crystal & space group & functional & result \\
\hline
rock-salt erbium phosphide & - & r2SCAN & unscreened plasma frequency 2.0 eV; rms electron speed at E_F 0.66 ×10⁶ m/s; ω_log 27 meV; ħω̄_2 30 meV; λ⟨ω²⟩ 95 meV²; λ-weighted median phonon energy 31 meV \\
Bi2AsTe & R-3m & PBEsol+SOC & ħω_p,a 6.7 eV; plasma energy along the c axis 5.4 eV \\
La1 Mg1 Pt4 & F-43m & r2SCAN & unscreened plasma frequency 4.4 eV; rms electron speed at E_F 0.59 ×10⁶ m/s; density of states at the Fermi level for both spins 0.40 per eV per atom; EPC constant λ 0.54; transport electron-phonon coupling constant 0.54; energy below which phonons contribute 50% of the transport coupling constant λ_tr 6.0 meV \\
TiCuGe & Pnma & r2SCAN & ħω_p,a 3.0 eV; b-axis plasma energy 2.1 eV; plasma energy along the c axis 2.3 eV \\